Calculated properties

| Compound | System | Method | Remark | Cu 2p ΔBE (initial state, defective minus perfect crystal, 2-atom average at 2.9 Å from the defect center) [eV] | Copper 2p initial-state chemical shift in binding energy, referenced to the perfect lattice and averaged over the 2 atoms in the lower-valued of 2 distinct sets lying 3.0 Å from the centre of the defect [eV] | Initial-state Cu 2p core-level binding energy shift relative to the pristine crystal, averaged over 2 atoms at 3.0 Å from the defect center (higher value of 2 inequivalent site types at that distance) [eV] | Cu 2p ΔBE (initial state, defective minus perfect crystal, 2-atom average at 3.2 Å from the defect center) [eV] | Cu 2p binding energy shift from the defect-free crystal in the initial-state approximation, for one atom 3.4 Å from the defect centre (lower value of 2 site types at this distance) [eV] | Cu 2p BE shift vs. defect-free bulk in the initial-state approximation (single atom 3.4 Å from the defect centre, higher-valued of 2 environments at this distance) [eV] |
|---|---|---|---|---|---|---|---|---|---|
| cuprite dicopper oxide | Mg atom occupying a Cu lattice site, charge +1 | r²SCAN | such values missed their lab check, which had only other elements | 0.48 | 0.39 | 0.56 | 0.32 | -0.04 | 0.36 |